DFT results

Task: estimate the r²SCAN result for Al substituting for Ni at the Σ7 (321)[-111] symmetric tilt grain boundary in CsCl-type NiAl (substituting for Ni 0.6 Å from the boundary plane, one antisite atom per 0.92 nm²) (remark: not checked against measurements).
Answer: segregation energy relative to a substitutional site in bulk NiAl (negative = favorable segregation) -0.29 eV